At the r²SCAN level, ordered CaPd2Sb1.5As0.5 (P-4m2) shows a daylight transmittance of a 10 nm film of 53 %, a spectral extent of optical hyperbolicity of 0.00 eV and a mean interband ε″ (800–2500 nm) of 40.

At the r²SCAN level, Ag2UV2Se6 (C2/m) shows a U-projected spin moment magnitude from a calculation with spin-orbit coupling of 1.65 Bohr magnetons, a V-projected spin moment magnitude from a calculation with spin-orbit coupling of 2.02 Bohr magnetons and a total spin moment (SOC included) of 5.92 μB per formula unit.

According to r²SCAN, PtHf3C (Cmcm) has a product of resistivity and electron mean free path along the least favourable axis of 56.4 ×10⁻¹⁶ Ω m².

According to r²SCAN, Zn6Mg5Sr3 (Immm) has a mean Bader atomic volume of strontium of 22.2 Å^3, a mean Bader atomic volume of magnesium of 16.1 Å^3 and a mean Bader atomic volume of zinc of 30.8 Å^3.

At the r²SCAN level, Au5PdCa6 (Cmmm) shows a plasma energy of 6.03 eV, an rms Fermi velocity ⟨v_F²⟩^(1/2) of 7.16 ×10⁵ m/s, a product of resistivity and mean free path of 10.6 ×10⁻¹⁶ Ω m², a lowest Drude plasma frequency of 6.01 eV, a largest principal plasma frequency of 6.05 eV and an electrical resistivity times electron mean free path (ρ·λ) for transport along the best axis of 10.4 ×10⁻¹⁶ Ω m².

According to r²SCAN, GaAu6 (R-3) has a calculated E_gap with SO coupling of 0.00 eV.

According to r²SCAN, InAuPtRh (Pmmm) has a product of resistivity and electron mean free path along the least favourable axis of 11.0 ×10⁻¹⁶ Ω m².

At the HSE level, VMg2Br6 (P-31m) shows a calculated bandgap of 4.40 eV.

At the r2SCAN shifted to the HSE06 gap level, Ru2ZnSr6O12 (C2/m) shows a refractive index at 589 nm normal to the ab plane of 2.33, a refractive index along the b axis at 589 nm of 2.58 and a na(589 nm) of 2.60.

At the r²SCAN level, RuSrGe3 (P6_3/mmc) shows a percentage of solar radiation absorbed by an opaque slab of 51 %, a daylight transmittance of a 10 nm film of 17 %, a spectral extent of optical hyperbolicity of 0.00 eV and a mean interband ε″ (800–2500 nm) of 12.

According to r2SCAN+U, LiTb2FeO6 (R-3) has a density of states effective mass for electrons of 7.7 m_e, an effective density of states in the conduction band at room temperature of 5.3e+20 per cm³, an E(next same-spin CB) − E(lowest CB) of 0.06 eV, an effective mass (holes) of 1.4 m_e, a valence band DOS mass of 1.6 m_e and an effective density of states in the valence band at room temperature of 5.3e+19 per cm³.

At the r²SCAN level, Zr2MoPt (P4/mmm) shows a plasma energy of 4.59 eV, an rms Fermi velocity ⟨v_F²⟩^(1/2) of 4.84 ×10⁵ m/s, a product of resistivity and mean free path of 13.3 ×10⁻¹⁶ Ω m², a lowest Drude plasma frequency of 4.27 eV, a largest principal plasma frequency of 4.74 eV and an electrical resistivity times electron mean free path (ρ·λ) for transport along the best axis of 12.0 ×10⁻¹⁶ Ω m².

At the r2SCAN+U level, UAcBa2O6 (P2_1/c) shows a theoretical density of 7.61 g cm⁻³.

At the r2SCAN+rVV10 level, Sn2BaS5 (Pccn) shows a mean Bader atomic volume of barium of 26.3 Å^3, a mean Bader atomic volume of tin of 16.4 Å^3 and a mean Bader atomic volume of sulfur of 28.7 Å^3.

According to r2SCAN+rVV10, Sr2InO3Br (P4/nmm) has an occupation n_4p per Br atom of 5.7 and a bromine 4p band centre (filled states only, valence band top at zero) of -2.36 eV.

According to r2SCAN+U shifted to the HSE06 gap, lithium hypomanganate (Pmn2_1) has a long-wavelength index of refraction of 1.91, a clamped-ion dielectric permittivity ε(∞) of 3.63, a n(589 nm) of 1.97, a double refraction at long wavelengths of 0.012, a birefringence Δn at 589 nm of 0.016 and an Abbe number (νd) of 19.

At the HSE level, B8 beryllium selenide shows a calculated min. direct gap of 3.27 eV and a calculated E_gap with SO coupling of 1.04 eV. Experimentally, BeSe (F-43m) has a band gap of 4.0 eV. Experimentally, BeSe (zincblende, F-43m) has a smallest direct gap of 5.5 eV (direct gap at zone centre).

According to r²SCAN, Mo4W2Nb2Ta (C2/m) has a shear modulus of elasticity of 105 GPa, an E-modulus of 276 GPa, a lateral contraction ratio ν of 0.32, a theoretical density of 12.6 g cm⁻³, an incompressibility K of 252 GPa and a universal anisotropy factor AU of 0.32.

At the r²SCAN level, PdCaBaO3 (C2/m) shows an absolute value of eQV_zz/h at the calcium nucleus of 2.07 MHz and a highest NQR transition frequency for Ca of 0.443 MHz.

At the r2SCAN+rVV10 level, TaRbCs2Po4 (I-42m) shows a calculated min. direct gap of 1.42 eV, a calculated E_gap with SO coupling of 0.97 eV and a calculated direct gap Eg,dir with spin-orbit coupling included of 0.97 eV.

According to r²SCAN, CaIr2P (I41/amd) has a calculated E_gap with SO coupling of 0.00 eV.

According to r²SCAN, Ir4Ba3Si16 (I4/mmm) has an occupation n_5p per Ba atom of 5.9, a Ba 5p-band center vs. EF (occupied states) of -13.14 eV, an occupation n_5d per Ir atom of 8.2, an Ir 5d-band center vs. EF (occupied states) of -3.57 eV, an occupation n_3p per Si atom of 2.8 and a Si 3p-band center vs. EF (occupied states) of -3.77 eV.

At the r2SCAN+U level, VLa2BaO5 (Immm) shows a distance between the nearest vanadium and oxygen atoms of 1.99 angstrom, a distance between the nearest lanthanum and oxygen atoms of 2.41 angstrom and a distance between the nearest barium and oxygen atoms of 3.01 angstrom.

According to r2SCAN+U, CrZnFrF6 (Imma) has a c-axis hole effective mass of 12 m_e, an effective mass of holes in the a direction of 19 m_e and a b-axis hole mass mh,b of 24 m_e.